1. AlWO4 (Cmmm, orthorhombic): HSE06 ε_inf 5.43, refractive index 2.33, double refraction 0.838, below-gap reflectance 0.160, electronic contribution to the polarizability 8.59 Å³ per formula unit
2. BaHCl (P4/nmm, tetragonal), mobile electrons: r2SCAN + spin-orbit coupling thermoelectric power (TEP) at room temperature with doping of 1e+18 per cubic centimetre -420 μV/K, thermoelectric power (TEP) at room temperature with doping of 1e+19 per cubic centimetre -228 μV/K, thermoelectric power (TEP) at room temperature with doping of 1e+20 per cubic centimetre -77 μV/K